Simulation summary

Fe2NiPt3 (Cmmm) by r²SCAN => unscreened Drude ħω_p 5.89 eV, smallest principal Drude plasma energy ħω_p 5.80 eV, plasmonic figure of merit −ε′/ε″ at 633 nm 0.09, opaque-surface solar absorptance α_sol 35 %, T_vis of a 10 nm film 14 %, avg. Im ε_inter for λ from 800 to 2500 nm 33